Simulation summary

Q: What does PBEsol on HSE06 geometries give for the complex formed by an Y atom occupying a Hf lattice site and a F atom occupying an O lattice site in m-HfO2 (charge +1, spin 1/2, on the O site with 3 Hf at a mean 2.08 Å, about C1 symmetry, nucleus: O with 3 Hf at 2.04 to 2.16 Å, 2.83 Å from the atom with the most spin)?
A: The a_iso(¹⁷O) is -4.15 MHz, the A_dip(¹⁷O) (A∥ = A_iso + 2A_dip) is -9.43 MHz and the Voronoi spin population of the atom is 0.060 electrons.

Q: What does DD-PBE0 on HSE06 geometries give for Ni on Ti's site in rutile TiO2 (P42/mnm) (charge +2, spin 1, about Cs symmetry, nucleus: O with 1 Ni at 1.87 Å and 2 Ti at 1.92 to 2.09 Å, 2.62 Å from the atom with the most spin) (remark: a lower, rearranged state exists; the ground state is unsure)?
A: The a_iso(¹⁷O) is -4.46 MHz, the A_dip(¹⁷O) (A∥ = A_iso + 2A_dip) is -1.94 MHz, the ¹⁷O quadrupole coupling constant is -7.55 MHz and the Voronoi spin population of the atom is 0.042 electrons.